Calculated properties

HSE06 on r2SCAN+rVV10 geometries run on anatase TiO2 (001) (bulk I41/amd, free-standing slab, 3 cation layers), without adsorbed species (remark: not checked against measurements; the k-mesh can miss a band edge) finished: electron affinity from the bulk CBM, averaged over both surfaces = 4.32 eV
one-shot HSE06 on r2SCAN+rVV10 orbitals and geometries run on isolated slab with 6 metal-atom layers built from bulk P21/c Hf0.5Zr0.5O2 in the (001) orientation, Hf and Zr on alternating planes, each surface covered with 2 NH3 per 27 Å² cell (remark: not checked against measurements; sensitive to the arrangement of H; the k-mesh can miss a band edge) finished: electron affinity from the bulk band edge for the surface with the higher vacuum level = -0.08 eV, χ (bulk CBM, lower-E_vac side) = -0.26 eV
one-shot HSE06 on r2SCAN+rVV10 orbitals and geometries run on isolated slab with 6 metal-atom layers built from bulk P21/c ZrO2 in the (100) orientation, 1 O adsorbed as peroxide per 28 Å² cell on each surface (remark: not checked against measurements; the k-mesh can miss a band edge) finished: electron affinity from the bulk CBM, averaged over both surfaces = 3.30 eV
r2SCAN+rVV10 run on isolated slab with 2 metal-atom layers built from bulk P21/c HfO2 in the (001) orientation, without adsorbed species (remark: not checked against measurements; it may have no barrier to the lower form; only metastable; the k-mesh can miss a band edge) finished: electron affinity from the bulk band edge for the surface with the higher vacuum level = 2.88 eV, χ (bulk CBM, lower-E_vac side) = 2.86 eV
r2SCAN+rVV10 run on unsupported (0001) slab of corundum-type α-Al2O3 (space group R-3c) containing 8 cation layers, indices for (a, b, c) = (4.8, 4.8, 13.0) Å, 3 H2O(ads) per 20 Å² on each side (remark: not checked against measurements; the lowest empty level may be a vacuum state; sensitive to the arrangement of H; the k-mesh can miss a band edge) finished: electron affinity E_vac − EC (avg. of both sides) = 0.60 eV, calculated bandgap (counting any surface states) = 4.9 eV
one-shot HSE06 on r2SCAN+rVV10 orbitals and geometries run on free-standing (100) nanosheet of β-Ga2O3 (C2/m) containing 6 layers of cations, orientation referred to a 12.2 Å × 3.0 Å × 5.8 Å cell, 2×1 periodic cell, after adsorption of 2 HCl per 35 Å² on each face (remark: not checked against measurements; sensitive to the arrangement of H; the k-mesh can miss a band edge) finished: electron affinity from the bulk CBM, averaged over both surfaces = 4.63 eV
r2SCAN+rVV10 run on a free-standing (110) film of 4 cation layers cut from α-PbO2-type (Pbcn) GeO2, indexed on a 4.3 × 5.3 × 4.8 Å cell, bare (remark: not checked against measurements; the k-mesh can miss a band edge) finished: electron affinity from the bulk CBM, averaged over both surfaces = 5.52 eV
one-shot HSE06 on r2SCAN+rVV10 orbitals and geometries run on a free-standing (101) film of 10 cation layers cut from rutile (P42/mnm) SnO2, bare (remark: not checked against measurements; a one-shot gap may be too wide; the k-mesh can miss a band edge) finished: electron affinity from the bulk CBM, averaged over both surfaces = 5.80 eV
HSE06 on r2SCAN+rVV10 geometries run on freestanding (110)-oriented cubic fluorite CeO2 (Fm-3m) film 8 cation layers thick, in-plane lattice: relaxed, reference area: as cut, surfaces: bare (remark: not checked against measurements; the k-mesh can miss a band edge) finished: electron affinity from the bulk CBM, averaged over both surfaces = 2.63 eV
one-shot HSE06 on r2SCAN+rVV10 orbitals and geometries run on a free-standing (110) film of 3 cation layers cut from zinc blende (F-43m) GaN, indexed on a 4.5 × 4.5 × 4.5 Å cell, bare (remark: not checked against measurements; the k-mesh can miss a band edge) finished: electron affinity from the bulk CBM, averaged over both surfaces = 3.58 eV
one-shot HSE06 on r2SCAN+rVV10 orbitals and geometries run on free-standing (10-10) film of 4 cation layers cut from hexagonal (P-3m1) La2O3, pristine surface, indexed using lattice parameters 3.9, 3.9 and 6.1 Å (remark: not checked against measurements; it may have no barrier to the lower form; only metastable; the k-mesh can miss a band edge) finished: electron affinity from the bulk band edge for the surface with the higher vacuum level = 0.84 eV, χ (bulk CBM, lower-E_vac side) = 0.81 eV